Calculated properties

| Compound | Case | Functional | Shortest interfacial I–Si bond, adsorbate I to surface Si [Å] | Shortest interfacial I–Ni bond, adsorbate I to surface Ni [Å] |
|---|---|---|---|---|
| I adsorbed on the Ni/Si-terminated (111) surface of NiSi with 6.9 preadsorbed Cl atoms per nm² | surface cell area 1.16 nm² | rev-vdW-DF2 | 2.62 | 2.63 |